Computed values

## aqueous species FeF₃(OH)²⁻, distorted tetrahedral, quintet
B3LYP-D4/C-PCM with no outer waters results
highest harmonic wavenumber: 3817 cm-1

## Si in place of one Mo atom 1.2 Å below the Si-terminated hexagonal MoSi2(10-11) surface, Si relaxes off the site
rev-vdW-DF2 results
height of Si above the clean surface's top atoms: -0.51 Å
displacement of Si from the lattice site: 1.09 Å
distance from Si to the nearest Si: 2.42 Å
distance from Si to the nearest Mo: 2.75 Å
Bader charge of Si: 0.00 e
largest displacement of a host atom: 0.71 Å

## *CH₂CH₂OH → *CHCH₂OH + *H over Ru(0001)
rev-vdW-DF2 results
remark: this method missed its lab check
activation barrier from the adsorbed reactant: 0.35 eV

## bare CoSi2(111), ending in a Si-Co-Si trilayer, O atom (bonded to C and Si) of intact adsorbed Si(OEt)4, coverage 0.91 per nm²
RPBE ΔSCF on r2SCAN+rVV10 geometries results
remark: its lab check passed, but had no case like this; the hole is probably overscreened in this small cell
core-level O 1s binding energy (from the Fermi level, calibrated to one measured line): 532.38 eV

## a proton bound to O at the 180° domain wall on (100) in tetragonal PbTiO3, with a and b clamped to SrTiO3, charge +1, defect at (0.5, 0, 0.5) of the non-polar parent's cell, one defect per 65 Å² of wall
LDA on r2SCAN+rVV10 geometries results
remark: not checked against measurements; uncorrected for its images' field, which can attract the wall
binding energy to the wall (positive if they attract): 0.256 eV
size of its energy difference between the two domains: 0.002 eV

## Cu₂HfIn intermetallic (space group Fm3̄m, No. 225), (110) top surface, current along [1-10], single crystal with fully diffuse surfaces
r2SCAN + a Boltzmann size-effect model results
remark: not checked against measurements; its bulk resistivity comes from a calculation that missed its lab check
square-wire resistivity at 295 K (5 nm wide): 40.5 μΩ cm
square-wire resistivity at 295 K (10 nm wide): 25.9 μΩ cm
square-wire resistivity at 295 K (20 nm wide): 18.8 μΩ cm

## second intermediate minimum along the reaction coordinate for Si–N scission by HF in the water-solvated silicon nitride model cluster SiF₃-N(SiH₃)₂, 3 further explicit waters, etchant at 1 mol/L, associative path; at this point: adduct
ωB97M-V/SMD//B3LYP-D4 results
Si-N Wiberg bond order (bond to the leaving group): 0.47
intrinsic atomic orbital charge on the central Si: 2.04 e
intrinsic atomic orbital charge on the leaving N: -1.12 e

## non-crystalline InGaZnO₄ formed by cooling at 3 kelvin per picosecond, Zn atom (bonded to 4 O; 3.59 Å from the defect) at interstitial H (charge -1; as H on metal; nearest metals Zn at 1.6 Å, Ga at 2.0 Å, Zn at 2.2 Å, Zn at 2.8 Å and Ga at 2.9 Å)
r2SCAN results
remark: such values missed their lab check; a learned potential made the glass; usually not the lowest form at this charge
quadrupole coupling C_Q of ⁶⁷Zn: -17.7 MHz
field-gradient asymmetry η: 0.82

## bare silicon (001) wafer surface, 2×1 reconstructed, reaction Si3H8(g) → Si3H7* + H* (dissociative adsorption) at neighbouring atoms of two dimers in one row (bare Si and bare Si), 2.36 nm² cell
transition-state theory on rev-vdW-DF2//r2SCAN+rVV10 results
remark: r2SCAN+rVV10 missed its lab check on barriers
log10 of the rate of crossing the barrier in s⁻¹ (from the gas at 1 Torr, per free site, 400 °C): 3.7
log10 of the rate of crossing the barrier in s⁻¹ (from the gas at 1 Torr, per free site, 600 °C): 3.0
log10 of the rate of crossing the barrier in s⁻¹ (from the gas at 1 Torr, per free site, 800 °C): 2.6
log10 of the rate of crossing the barrier in s⁻¹ (from the gas at 1 Torr, per free site, 1000 °C): 2.3
log10 of the rate constant of crossing the barrier in s⁻¹ (from the adsorbed state, 400 °C): 10.2
log10 of the rate constant of crossing the barrier in s⁻¹ (from the adsorbed state, 600 °C): 10.6

## amorphous HfO₂ with 6.7 OH/nm², reaction [C4H4N]* + HfCl4 → Cl* + [C4H4N]HfCl3 at a full inhibitor layer of pyrrole (bound by pyrrole + OH* → C4H4N* + H2O; 3.3 per nm²), 1.19 nm² cell
optB88-vdW//r2SCAN+rVV10 results
remark: not checked against measurements; one patch of a glass that a learned potential made; other bonds change too
reaction energy (from the separated reactants to the separated products): 0.06 eV

## 1T-SnS₂ monolayer, free-standing, with adjacent upper-face and lower-face S vacancies at minimum separation and one Mn atom
RPBE on r2SCAN+rVV10 geometries results
remark: not checked against measurements
barrier to pass through the sheet from where it lands: 1.35 eV

## Na + Ru system (two neutral atoms in free space), lowest electronic state found, positive if the Ru end is positive
scalar-relativistic r2SCAN results
dipole moment (0.2 Å apart): 0.70 D
dipole moment (0.25 Å apart): -1.56 D
dipole moment (0.3 Å apart): -1.24 D
dipole moment (0.35 Å apart): -0.55 D
dipole moment (0.4 Å apart): 0.02 D
dipole moment (0.45 Å apart): 1.30 D

## gas-phase dissociative ionization e⁻ + GeMe2I → GeMeI + CH3⁺ + 2 e⁻
PBE0-D3(BJ)//ωB97X-D3(BJ) results
remark: not checked against measurements
thermochemical threshold energy at 0 K: 11.79 eV

## amorphous In-Ga-Zn-O (In:Ga:Zn = 1:1:2), O atom (bonded to 2 In, 1 Ga and 1 Zn at 1.99 to 2.25 Å), defect-free, quenched sample 3
r2SCAN results
remark: such values missed their lab check; a learned potential made the glass; the sign means little, as η is near 1
quadrupole coupling C_Q of ¹⁷O: 2.57 MHz
field-gradient asymmetry η: 0.98

## BCl₃(ads) on Ni(111)
detailed balance with unit sticking on rev-vdW-DF2 results
remark: this method missed its lab check on binding energies
log10 of the desorption rate constant in s⁻¹ (200 °C): 4.5
log10 of the desorption rate constant in s⁻¹ (300 °C): 6.5
log10 of the desorption rate constant in s⁻¹ (400 °C): 7.8

## amorphous In-Ga-Zn-O (In:Ga:Zn = 3:1:2), O atom (neighbours Zn at 2.01 Å (which has 4 O), In at 2.14 Å (5 O), In at 2.21 Å (6 O), In at 2.23 Å (5 O)), defect-free, quenched sample 4, 1 eV broadening, energy scale calibrated to ZnO's measured peak
r2SCAN with a full core hole results
remark: not checked against measurements; a learned potential made the glass
peak cross-section of the O K-edge absorption (1st of 3 peaks): 0.89 Mb
peak cross-section of the O K-edge absorption (2nd of 3 peaks): 0.74 Mb
peak cross-section of the O K-edge absorption (3rd of 3 peaks): 0.57 Mb

## bare W(110) surface, Si atom (in ClSi; bonded to Cl, and to 3 W of the surface) of the adsorbed product of the step SiH2Cl2 → SiH2Cl* + Cl*, coverage 0.88 per nm²
RPBE ΔSCF on r2SCAN+rVV10 geometries results
remark: its lab check passed, but had no case like this; the product may have lower forms
core-level Si 2p3/2 binding energy (from the Fermi level, calibrated to one measured line): 100.42 eV

## bare Cu(100) surface, surface Cu atom (bonded to 8 Cu; level with the surface's top heavy atom; one of 16 alike)
RPBE ΔSCF on r2SCAN+rVV10 geometries results
core-level Cu 2p3/2 binding energy (from the Fermi level, calibrated to one measured line): 932.44 eV
core-level Cu 2p3/2 binding-energy shift (relative to the substrate's own line): -0.37 eV

## free-standing defect-free h-BN monolayer with one Mn adatom, at 4% biaxial tensile strain
r2SCAN+rVV10 results
remark: this method missed its lab check
binding energy (at its deepest site, against the free atom, positive if bound): 0.16 eV
energy relative to the free atom (at the transition state for passing through): 4.60 eV
energy relative to bulk Mn (at its deepest site): 3.29 eV
energy relative to bulk Mn (at the transition state for passing through): 8.06 eV

## bare NiSi(010), in the setting Pnma, whose b is the shortest axis, I atom (bonded to Si of the surface) of reacted SiH2I2 (split into SiH2 (on Ni and Si), I (on Ni) and I (on Si)), coverage 0.89 per nm²
r2SCAN on r2SCAN+rVV10 geometries results
remark: the thin slab distorts; the surface is metastable, as it has a lower form; other products may be lower
Bader charge of I (ground state): -0.49 e
Bader charge of I (with the core hole, counting its charge): 0.01 e
adsorbate's gain of Bader electrons with the core hole (which overstates the charge transfer): 0.64

## a 5-layer stack of BN in Ab Ba Ac Ca Ac stacking, sites lettered from the bottom, anions in capitals
rev-vdW-DF2 results
remark: not checked against measurements
theoretical band gap: 4.09 eV

## formation of the HfCl(NH₂)⁺/NH₂⁻ ion pair in electron collisions with free HfCl(NH₂)₂ molecules
PBE0-D3(BJ)//ωB97X-D3(BJ) results
remark: not checked against measurements
thermochemical threshold energy at 0 K: 10.69 eV

## free-standing (110) slab of polar orthorhombic (Pca21) ZrO₂ with 6 cation layers, polar axis c, bare
LDA on r2SCAN+rVV10 geometries results
remark: not checked against measurements
surface energy (mean of both faces): 1.70 J/m²
energy relative to the bulk monoclinic (P21/c) phase: 698.9 meV per cation
energy of the crystal that it was cut from relative to the bulk monoclinic (P21/c) phase: 40.1 meV per cation
magnitude of the difference between its faces' vacuum levels: 0.00 eV

## β-Si₃N₄, substitutional Rh on the Si site (Rh_Si), net spin 1 μB at charge 0 and 2 μB at charge -1
HISS results
remark: such values missed their lab check
relaxation energy (charge 0, from the geometry of charge -1): 0.76 eV
Huang Rhys factor (charge 0, from the geometry of charge -1): 13
effective phonon energy (charge 0, along the 0/-1 configuration coordinate): 51 meV
relaxation energy (charge -1, from the geometry of charge 0): 0.81 eV
Huang Rhys factor (charge -1, from the geometry of charge 0): 14
effective phonon energy (charge -1, along the 0/-1 configuration coordinate): 50 meV

## the gas-phase ion-pair formation e⁻ + C2H6 → C2H5⁺ + H⁻ + e⁻, parent molecule: ethane
CCSD(T)//ωB97X-D3(BJ) results
remark: not checked against measurements
thermochemical threshold energy at 0 K: 11.64 eV

## reaction CH₂C(C)CH* + O* → CHC(C)CH* + OH* on the Mo(111) surface
rev-vdW-DF2 results
remark: not checked against measurements
reaction energy (each species adsorbed separately): 0.44 eV

## gas-phase reaction SiCl2I2 → SiCl2 + I2
r2SCAN-D4//PBE0-D3(BJ) results
remark: the same calculation in ωB97M-V missed its lab check on main-group barriers; the saddle lies below the separated products; the program warned about an electronic state
activation enthalpy at 298 K (one step): 292.4 kJ/mol

## gaseous WF4(OH), name: tetrafluoro(hydroxo)tungsten
ωB97M-V//ωB97X-D3(BJ) results
W 5d share of the orbital emptied by vertical ionization: 67 %
F 2p share of the orbital emptied by vertical ionization: 20 %
share of the orbital emptied by vertical ionization that lies outside the free atoms' occupied shells: 6 %
root-mean-square radius of the orbital emptied by vertical ionization: 1.4 Å

## amorphous TiO2 with 4.1 OH per nm², reaction [C4H10O3P]* + Ru(tmm)(CO)3 → [C4H10O3P]Ru(tmm)(CO)2* + CO (Ru(tmm)(CO)3 = tricarbonyl(trimethylenemethane)ruthenium) at a full inhibitor layer of butylphosphonic acid (bound by BuPO3H2 + OH* → PC4H10O3* + H2O; 3.4 per nm²), less one molecule per cell,, 1.46 nm² cell
HSE06-D3(BJ)//r2SCAN+rVV10 results
remark: not checked against measurements; one patch of a glass that a learned potential made; the reference layer relaxed to a lower form
reaction energy (from the separated reactants to the separated products): 0.91 eV

## alpha-quartz SiO₂, C–Li defect pair (C_Si–Liᵢ), charge -1, C1 symmetry, atom: the defect's C, with 2 O as neighbours
r2SCAN results
bond angle O-C-O: 105 degrees

## a-InGaO (In:Ga = 1:2), H atom (neighbours Ga at 1.58 Å (which has 3 O), In at 2.20 Å (5 O); nearest O at 2.69 and 2.73 Å) at an O vacancy holding one H (charge 0; as H on metal; the missing O was bonded to 2 In and 1 Ga; nearest metals Ga at 1.6 Å, In at 2.2 Å, In at 2.7 Å, Ga at 3.1 Å and Ga at 3.4 Å)
r2SCAN results
remark: a learned potential made the glass; this form is never the stable one in HSE06
net s spin on the atom (in its PAW sphere): 0.008 electrons

## polar dissociation of an isolated SO₂F₂ molecule to SOF₂⁺ and O⁻ by electron impact
r2SCAN-D4//ωB97X-D3(BJ) results
remark: not checked against measurements
thermochemical threshold energy at 0 K: 14.70 eV